Task: estimate the r²SCAN+rVV10 result for a (111)-oriented CaTiO3/CaHfO3 perovskite superlattice (1 and 1 cation planes in turn, stress-free) (remark: not checked against measurements).
Answer: E − 0.5 E(perovskite CaTiO3) − 0.5 E(perovskite CaHfO3) 59.9 meV per formula unit